Calculated properties

According to ωB97M-V//ωB97X-D3(BJ), the gas-phase reaction Ga(CH3)3 + CH3SH → Ga(CH3S)(CH3)2 + CH4 has a ΔH_rxn at 298 K of -107.4 kJ mol⁻¹, a molar Gibbs energy change on reaction at 100 °C and a pressure of 1 bar of -98.8 kJ mol⁻¹, a molar Gibbs energy change on reaction at 200 °C and a pressure of 1 bar of -96.2 kJ mol⁻¹, a molar Gibbs energy change on reaction at 300 °C and a pressure of 1 bar of -93.6 kJ mol⁻¹ and a molar Gibbs energy change on reaction at 400 °C and a pressure of 1 bar of -90.8 kJ mol⁻¹.